1. Ru6CoAg (P4/mmm), neutral Ag-on-Co antisite, 32-atom cell: BEEF-vdW density of states within about 0.4 eV of the Fermi level 1.409 states/eV per atom
2. Ag2ZnSnS2Te2 (Fmm2), neutral Sn-on-Te antisite, 32-atom cell: BEEF-vdW computed gap between filled and empty levels 0.000 eV
3. FeRhS4 (P2_1/c): r2SCAN meta-GGA shortest distance between two atoms 2.233 Å
4. ordered In0.25Al0.75As (P3m1), neutral aluminum-on-indium antisite defect, 32-site supercell: r2SCAN-L computed widest gap near the Fermi level 1.489 eV, computed gap between filled and empty levels 1.489 eV
5. hP16-WB3 (P63/mmc), neutral B vacancy, 48-atom cell, B-rich: AM05 (remark: doubtful: it includes the strain energy of another functional's geometry) formation energy 2.54 eV
6. La2Cu3Al(10-10) surface (P6_3/mmc), slab thickness = 4.8 Å: vdW-DF3-opt1 computed band gap 0.00 eV
7. La3YZn3Ga (R3m): r2SCAN-L (remark: doubtful: it includes the strain energy of another functional's geometry) formation energy -0.40 eV per atom
8. CoNiCuSi (F-43m), neutral nickel-on-cobalt antisite defect, 32-atom supercell, referenced to the pure elements: DFT (PBEsol) formation energy -0.12 eV
9. RhCo4Ga5 (P4/mmm): r2SCAN meta-GGA (remark: doubtful) elastic constant C33 226.8 GPa, elastic constant C44 112.2 GPa, Poisson's ratio (Hill average) 0.320, longitudinal speed of sound in a polycrystal 5.542 km/s, transverse speed of sound in a polycrystal 2.852 km/s, elastic Debye temperature 415.0 K
10. ScPd7Ga2(100) surface (I4/mmm), slab thickness = 6.0 Å: HSE06 hybrid DFT work function 4.41 eV
11. palladium diselenide (P2_1/c), substitutional cobalt impurity at the palladium site, on 1 of 12 sublattice sites: rVV10 substitution energy 0.20 eV
12. HfZrCN (P3m1), neutral hafnium-on-zirconium antisite defect (site 2 of 3), 36-atom supercell, referenced to the pure elements: r2SCAN+SOC (remark: doubtful: it includes the strain energy of another functional's geometry) formation energy -0.06 eV
13. Mg3Hf2TiN6 (C2/m): DFT (PBEsol) lowest optical phonon at the zone centre (negative if imaginary) -163.7 cm⁻¹
14. magnesium germanium arsenide (I-42d), substitutional selenium impurity at the germanium site, on 1 of 8 sublattice sites: DFT (PBEsol) substitution energy 1.67 eV
15. Ti3Ir2Pd (P4/mmm), neutral titanium-on-palladium antisite defect, 24-atom supercell, referenced to the pure elements: SOGGA11 formation energy 1.35 eV
16. AuAlS2 (C2/m): DFT (PBEsol) shear modulus (Hill average) 30.72 GPa, Young's modulus (Hill average) 82.40 GPa, Poisson's ratio (Hill average) 0.341, longitudinal speed of sound in a polycrystal 4.504 km/s, transverse speed of sound in a polycrystal 2.212 km/s, elastic Debye temperature 276.9 K
17. Hf7TiC2N2 (Pmm2): r2SCAN meta-GGA lattice constant a 3.271 Å, lattice constant b 7.608 Å, lattice constant c 7.453 Å
18. YbF3, (010) film, about 10 Å thick, with H for the outermost F: DFT (PBEsol) (remark: 4f levels left out) electron affinity 3.84 eV
19. CsLiPbSe2, (001) film, about 10 Å thick (on the ordered crystal's own axes), with K for the outermost Cs: DFT (PBEsol) electron affinity 2.67 eV
20. Mg3Sc2Au2Zn (P-4m2), neutral scandium vacancy, 32-atom supercell, referenced to the pure elements: MS-B86bl (remark: doubtful: it includes the strain energy of another functional's geometry) formation energy 0.85 eV
21. ordered Mg0.5Hg0.5Se (P1), substitutional zinc impurity at the mercury site (site 1 of 2), on 1 of 8 sublattice sites: HSE06 hybrid DFT computed widest gap near the Fermi level 1.793 eV, computed gap between filled and empty levels 1.793 eV
22. AuBiO2(010) surface (P2_1/m), slab thickness = 10.9 Å: r2SCAN meta-GGA ionization potential 5.19 eV
23. YScS3 (Cmcm): DFT (PBEsol) volume 20.0 Å³ per atom
24. PtPd2Te6 (R-3): DFT (PBEsol) bulk modulus 67 GPa